First-principles data

When a N-for-Sb substitution (NSb) in AuCa2Sb (space group Fm-3m) (in the growth environment that most promotes this defect) is calculated with r2SCAN+rVV10 with HSE06 band edges, the E_form (E_F at midgap) is 2.37 eV. When the (110) Bi4Au3La3 surface (space group I-43d) (terminated by a half layer of Bi, with LaAu beneath) is calculated with r2SCAN+rVV10, the isotropic part of the surface stress tensor (positive for tension) is 1.1 N/m. When a F-for-Se substitution (FSe) in BeCd4Se5 (space group I-4) (8g (0.09, 0.82, 0.78)) is calculated with r2SCAN+rVV10 with HSE06 band edges, the full width at half maximum of the emission band at room temperature for hole capture at charge -1 is 0.40 eV. We ran PBE0 on Ca on Al's site next to Ti on Al's site in α-Al2O3 (space group R-3c) and found that its binding energy of the complex ((Ca_Al–Ti_Al)•• from Ca_Al• + Ti_Al•, positive means attraction) is 0.04 eV, its binding energy of the complex ((Ca_Al–Ti_Al)• from Ca_Al× + Ti_Al•, positive means attraction) is 0.36 eV, its binding energy of the complex ((Ca_Al–Ti_Al)× from Ca_Al′ + Ti_Al•, positive means attraction) is 0.68 eV, its binding energy of the complex ((Ca_Al–Ti_Al)′ from Ca_Al′ + Ti_Al×, positive means attraction) is 0.13 eV and its binding energy of the complex ((Ca_Al–Ti_Al)′′ from Ca_Al′ + Ti_Al′, positive means attraction) is -0.35 eV. We ran HSE06 on the (110) Al2Cu2SeS3 surface (space group C2) (Cu-terminated, with S beneath, from the bulk band edges) and found that its EA is 3.19 eV. We ran r2SCAN+rVV10 with HSE06 band edges on a C-for-O substitution (CO) in Te4O9 (space group R-3) (site (0.03, 0.77, 0.55), multiplicity 18, Wyckoff letter f) (remark: further charges may be stable) and found that its transition level ε(+4/+3) measured from the VBM is 1.94 eV, its transition level ε(+4/+3) measured down from the CBM is 1.63 eV, its transition level ε(+3/+2) measured from the VBM is 2.19 eV, its transition level ε(+3/+2) measured down from the CBM is 1.38 eV, its transition level ε(+2/+1) measured from the VBM is 2.33 eV and its transition level ε(+2/+1) measured down from the CBM is 1.24 eV. We ran r2SCAN on a random alloy of Sr0.114Ba0.886O2 (space group I4/mmm) and found that its formation energy from the elements is -2.08 eV per atom. We ran r2SCAN with HSE06 band edges on a Zn-for-Cu substitution (ZnCu) in enargite-type Cu3PSe4 (Wyckoff site 2a, (x, y, z) = (0, 0.15, 0), atomic chemical potentials minimizing the defect formation energy) and found that its E_form (E_F at midgap) is 0.88 eV. We ran r2SCAN+rVV10 on 3R-NbSe2 and found that its formation energy from the elements is -1.01 eV per atom. When Cl interstitial migration in bixbyite In2O3 (1- charge state) is calculated with HSE06 (remark: this method missed its lab check), the migration energy for three-dimensional diffusion is 2.03 eV. When Cd and Mg on each other's sites in Cd2MgSe2S (space group Cmc21) (charge: 0) is calculated with r2SCAN+rVV10, the energy cost of swapping two nearby atoms is 0.08 eV. When the (0001) 3R-WSe2 surface (Se-terminated, with W beneath, from the bulk band edges) is calculated with r2SCAN+rVV10, the ionization energy is 4.97 eV. Measurements on WSe2 (P63/mmc) find an ionisation energy of 5.3 eV ((0001) face, photoemission).